a-Al2O3 with an OH site density of 7.2 sites/nm², inhibitor layer of trimethylamine (bound by NMe3 → NMe3*), surface cell area 1.11 nm² / ωB97M-V//r2SCAN+rVV10 (remark: r2SCAN+rVV10 missed its lab check on layers' densities and losses; another form might fill its gaps; one patch of a glass that a learned potential made; the slab has a lower form; this layer may not form) / maximum coverage before sites run out or added molecules gain over 0.5 eV less than the first 0.9 molecules per nm²
anatase-type TiO2 containing 1 oxygen vacancy and 2 Ti-site Er for every 16 formula units, configuration: lowest-energy found, stress: none, space group: Pm / LDA (remark: not checked against measurements; the anatase cell is probably only metastable; 4f levels left out) / computed energy gap 2.24 eV
formation of TiCl3* and CH4* from Ti(CH3)Cl3* and H* on Al-terminated γ-TiAl(110) / harmonic transition-state theory on RPBE//rev-vdW-DF2 (remark: may include the slab's own magnetism; a much lower path may exist) / log10 of the reverse rate constant in s⁻¹ at 300 °C, per site at unit coverages -2.5
CH3NC(CH2)O(a) → CH3NC(CH)O(a) + H(a) on the Ru(10-11) facet / harmonic transition-state theory on optB88-vdW//rev-vdW-DF2 (remark: the same calculation in rev-vdW-DF2 missed its lab check on barriers) / log10 of the forward rate constant in s⁻¹ at 200 °C 8.8 / log10 of the forward rate constant in s⁻¹ at 300 °C 9.6 / log10 of the forward rate constant in s⁻¹ at 400 °C 10.2 / log10 of the reverse rate constant in s⁻¹ at 300 °C, per site at unit coverages 7.3
porous organosilicate glass (SiCOH) with two methyl groups to three Si (modelled as Si27C18O45H54), one N2 molecule, at one cell's lowest site, centred 2.84 Å from the nearest atom of the undisturbed glass, closest contact N to H 2.73 Å, at rest / r2SCAN+rVV10 (remark: the glass is a bond-switching model) / sum of the net Bader charges of the molecule's atoms 0.00 e / intramolecular bond length 1.112 Å / maximum host-atom displacement 0.20 Å / energy cost of deforming the glass 0.00 eV
α-cobalt metal, substitutional Li dopant / RPBE (remark: this method missed its lab check) / minimum principal component of the elastic dipole tensor (positive = expansive) 0.3 eV / intermediate eigenvalue of the elastic dipole tensor (positive for lattice expansion) 0.3 eV / largest eigenvalue of the defect force-dipole tensor (positive when the defect expands the lattice) 1.1 eV
SiO adsorbate on Mo(321) / rev-vdW-DF2 / vibrational zero-point energy change accompanying adsorption 0.04 eV / net Bader charge of the adsorbate -0.89 e / ΔΦ upon adsorption (1 adsorbate per 1.11 nm²) 0.13 eV / highest adsorbate normal-mode frequency (harmonic approximation) 643 cm-1
monoclinic HfO2 (P21/c), F on O's site next to a vacancy of O, on the O site with 4 Hf neighbours at a mean 2.20 Å and the O site with 3 Hf neighbours at a mean 2.08 Å, net spin 0 μB at charge -1 and 1 μB at charge -2 / HISS (remark: a lower electronic state was found; such barriers missed their lab check, and real ones can be far lower) / ΔEb for electron capture, q = -1 (classical, from potential energy curves along the configuration coordinate) 0.12 eV
gaseous SbH3⁻, doublet, anion of: antimony trihydride / ωB97X-D3(BJ) (remark: the ion is at best metastable) / length of the shortest bond between central Sb and ligand H 1.715 Å / longest Sb–H distance from the central atom to a ligand 1.874 Å / θ_min(H–Sb–H) 84 ° / ∠(H–Sb–H)_max 134 °
low-cristobalite SiO2(101) with 4.9 single silanol groups per square nanometre, reaction O-H* + SiMe3Cl → O-SiMe3* + HCl (first ligand exchange), 1.63 nm² supercell / r2SCAN+rVV10 / Bader net atomic charge on the reacting O atom, transition state -1.50 e / Bader net atomic charge on the reacting H atom, transition state 0.63 e / Bader net atomic charge on the reacting Si atom, transition state 2.88 e / Bader net atomic charge on the reacting Cl atom, transition state -0.72 e
Au (gold) (Fm-3m), freestanding (110) thin film (t = 1.75 nm), 12 ML thick / r2SCAN / relaxed d_1,2 (top layer = 1) 1.262 Å / relaxed d_2,3 (top layer = 1) 1.587 Å / relaxed d_3,4 (top layer = 1) 1.407 Å
the gas-phase dissociative ionization e⁻ + RhCp(NMe3) → RhCp⁺ + NMe3 + 2 e⁻ / ωB97M-V//ωB97X-D3(BJ) (remark: not checked against measurements) / thermochemical onset at 0 K 7.67 eV
F-decorated O vacancy near the interface of amorphous SiO2 on amorphous InGaZnO4, d_int = 1.6 Å (in a-SiO2, from interface #1) / r2SCAN (remark: one site in one model; includes a wider rearrangement of the stack; not checked against measurements) / dissociation energy for release of a free F atom, EF = E_VBM of a-InGaZnO4 3.99 eV / F binding energy with EF at midgap of a-InGaZnO4 (free-atom reference, positive = bound) 4.75 eV / binding energy of F relative to a free F atom (positive if bound), Fermi level at the CBM of amorphous InGaZnO4 5.50 eV
gas-phase ligand exchange between HfF4 and SiH2Cl2 to form HfClF3 and SiH2ClF / transition-state theory with Eckart tunneling on r2SCAN-D4//ωB97X-D3(BJ) (remark: not checked against measurements) / log₁₀[k∞(100 °C)/(cm³ molec⁻¹ s⁻¹)] -18.1 / log₁₀[k∞(200 °C)/(cm³ molec⁻¹ s⁻¹)] -17.3 / log₁₀[k∞(300 °C)/(cm³ molec⁻¹ s⁻¹)] -16.8 / log₁₀[k∞(400 °C)/(cm³ molec⁻¹ s⁻¹)] -16.3
a-InGaZnO4 (cooling rate 3 K/ps), O atom (bonded to 2 In, 1 Ga and 1 Zn at 1.88 to 2.32 Å), quenched structure 5, no defects / HSE06 on r2SCAN geometries (remark: such values missed their lab check; a learned potential made the glass; the sign means little, as η is near 1) / C_Q(¹⁷O) -3.66 MHz
2H-WS2 (P63/mmc), interstitial H, 2H polytype, at the measured lattice, charge +1, D3h symmetry / HSE06 / average distance between the defect H atom and 3 neighboring W atoms 1.851 Å
the gas-phase dissociative electron attachment e⁻ + SiH2(OMe) → SiH2 + OCH3⁻ / r2SCAN-D4//ωB97X-D3(BJ) (remark: not checked against measurements) / thermochemical onset at 0 K 2.45 eV
gas-phase reaction Al(CH3)3 + Si(OOH)(OSiH3)3 → Al(OOSi(OSiH3)3)(CH3)2 + CH4, second reactant: a molecular model of a hydroperoxide; surface modeled: silica / r2SCAN-D4//ωB97X-D3(BJ) (remark: not checked against measurements; another of the model's groups binds in the highest saddle, which may lie too low) / ΔH‡(298 K) relative to separated reactants on the singlet surface -62.8 kJ mol⁻¹
elementary step CC(O)CHC(C)O* + * → CC(O)CHCO* + C* on Rh(211) / optB88-vdW//rev-vdW-DF2 (remark: not checked against measurements) / surface reaction energy ΔE, each adsorbate in its own cell -0.05 eV
methylated silica glass (SiCOH) with equal numbers of methyl groups and Si atoms (simulation cell Si22C22O33H66), reaction Si-O + NH3 → Si-NH2 + H-O of one molecule with one Si-O bond, typical-bond average, N = 3 / r2SCAN on r2SCAN+rVV10 geometries (remark: the same calculation in r2SCAN+rVV10 missed its lab check on reaction energies; the glass is a bond-switching model) / energy of reaction from the separated gas molecule and glass, negative when energetically favored 0.70 eV
lone rhenium adatom on suspended monolayer graphene with a subnanometre pore of one missing C6 ring, its 6 rim atoms replaced by oxygen / HSE06+rVV10 on r2SCAN+rVV10 geometries (remark: the same calculation in r2SCAN+rVV10 missed its lab check; a second code binds it more weakly) / energy of the transition state for crossing the sheet, with the free atom as zero 0.31 eV
wurtzite gallium mononitride (P63mc), substitutional Sr on the Ga site, minimum-energy configuration at every charge state / HSE06 (remark: not checked against measurements) / (-/0) CTL above the VBM 0.78 eV / dε(0/-1)/dP, referenced to the VBM 1 meV/GPa / pressure derivative of the (0/-1) level depth below the conduction-band minimum 37 meV/GPa
reaction AlH3(N(CH3)3)* → AlH3* + N(CH3)3* on Al/Sc-terminated Al3Sc(111) precovered with 10.3 Sc per nm², supercell area of 1.16 nm² / harmonic transition-state theory on rev-vdW-DF2 (remark: this method missed its lab check on clean surfaces' barriers; may be too fast, as any rise to the separated fragments isn't counted; further bonds break past the saddle) / log10 of the reaction probability per incident gas molecule at 300 °C 0.0
TiC (Fm-3m), interstitial Co / PBEsol on r2SCAN geometries (remark: not checked against measurements) / solution energy of Co relative to bulk Co 5.61 eV